crystal & space group & system & theory & remark & result \\
\hline
HfB$_{12}$ & Fm-3m, no. 225 & - & optB88-vdW//rev-vdW-DF2 & not checked against measurements & harmonic enthalpy of formation at 298 K -0.200 eV/atom \\
gas-phase reaction MoCl5(SH) → MoCl5 + SH & - & - & r²SCAN-D4//PBE0-D3(BJ) & not checked against measurements & bond dissociation enthalpy at 298 K 101.6 kJ/mol \\
clean (100) surface of TiN & - & reaction HfCl4 → HfCl3* + Cl* at a full inhibitor layer of butanal (bound by butanal → C4H7O* + ½ H2; 5.6 per nm²), surface cell area 1.78 nm² & rev-vdW-DF2//r²SCAN+rVV10 & not checked against measurements; an unconfirmed saddle; other bonds change too & transition-state energy (relative to the separated reactants) -0.17 eV; shift of the transition-state energy by the inhibitor (inhibited less uninhibited surface, each at its best site) 1.49 eV \\
the reaction CH3CH(C)NCHCNC(CH2)CH2* + O* → CH3CH(C)NCHCNC(CH)CH2* + OH* on Ni(111) & - & - & rev-vdW-DF2 & - & C-H distance in the transition state (breaking bond) 1.54 Å; H-O distance in the transition state (forming bond) 1.20 Å; magnitude of the transition state's imaginary frequency (rigid slab) 1499 cm-1; net Bader charge on the adsorbate in the transition state -2.05 e; zero-point correction to the forward barrier -0.19 eV \\
elementary reaction Ta(NH)Br$_{2}$* + H* → Ta(NH)Br* + HBr* on ε-TaN(10-11) with N termination & - & - & RPBE//rev-vdW-DF2 & this method puts whole depositions too far uphill & reaction energy (each species adsorbed separately) 2.37 eV \\
C-alloyed polar Pca2₁ Hf$_{0.5}$Zr$_{0.5}$O$_{2}$ with C on 3.12% of cation sites & - & stress-free, one SQS (Zr$_{16}$Hf$_{15}$CO$_{64}$), homogeneous switching, polar layers become spacers and spacers become polar & r²SCAN+rVV10 & - & volume per cation site (at the transition state) 33.95 Å³; calculated band gap (at the transition state) 4.44 eV \\
amorphous In-Ga-O with In:Ga = 1:1 & - & O atom (bonded to 1 In and 2 Ga; 1.72 Å from the defect) at an O vacancy (charge +2; the missing O was bonded to 1 In and 2 Ga; nearest metals Ga at 1.9 Å, In at 2.5 Å, Ga at 2.7 Å, In at 3.4 Å and Ga at 3.5 Å) & r2SCAN & not checked against measurements; a learned potential made the glass; includes a lasting rearrangement of the glass; without the cell's charged background, about 0.2 eV higher per unit of positive charge; with the core hole its sign may differ & initial-state O 1s binding-energy shift (relative to its element's mean in the defect-free film) 0.57 eV; initial-state O 1s binding-energy shift (relative to the same atom without the defect) 0.12 eV \\
CHC-covered Al/Ru-terminated RuAl(110) & - & supercell area of 1.01 nm² & rev-vdW-DF2 & - & work function (6.9 per nm²) 4.33 eV; mean Bader charge per adsorbate (6.9 per nm²) -1.04 e; work function (7.9 per nm²) 4.60 eV; mean Bader charge per adsorbate (7.9 per nm²) -1.09 e \\
pristine ruthenium (0001) substrate & - & surface Ru atom (bonded to 9 Ru, and to Cl of the adsorbate; level with the adsorbate-free surface's top heavy atom) beside intact adsorbed HCl, 0.99 nm⁻² coverage & r²SCAN+rVV10 & at best metastable, as a reacted form is lower & shortest bond length Ru-Ru 2.60 Å; longest bond length Ru-Ru 2.73 Å; bond length Ru-Cl (to the adsorbate) 2.57 Å \\
gaseous Ir(SiH3) & - & name: (silyl)iridium & binary-encounter-Bethe (BEB) theory on Hartree-Fock orbitals with an ωB97M-V threshold & not checked against measurements; Hartree-Fock's electronic state may differ from DFT's & total electron-impact ionization cross section at 70 eV 11.3 Å²; total electron-impact ionization cross section at 100 eV 10.7 Å²; total electron-impact ionization cross section at 200 eV 8.22 Å²; total electron-impact ionization cross section at 500 eV 4.74 Å²; total electron-impact ionization cross section at 1000 eV 2.85 Å² \\
InP & F-43m, no. 216 & pulled along [111] under a steady isostatic pressure of 4 GPa, otherwise free to deform, stress and strain zeroed after pressurization & r2SCAN & past the first instability in r2SCAN & lowest phonon frequency (over a small supercell's wavevectors without the translations, negative if imaginary, at 17.5% tensile strain) -1.08 THz \\
aqueous conversion of [Fe(C2H6O7P2)(OH)(H2O)3] (octahedral, sextet, ligand bound by 2 phosphoryl O, protonated at alcohol O and phosphoryl O ×2) to [Fe(C2H6O7P2)(OH)(H2O)2] (octahedral, sextet, ligand bound by 1 alcohol OH and 2 phosphoryl O, protonated at coordinated alcohol O and phosphoryl O ×2) & - & balanced by liquid water; ligand, in any protonation state: 1-hydroxyethane-1,1-diphosphonate & LC-ωPBE-D3(BJ)/SMD//B3LYP-D4 with no outer waters & not checked against measurements & standard Gibbs energy change at 25 °C -2.6 kJ/mol \\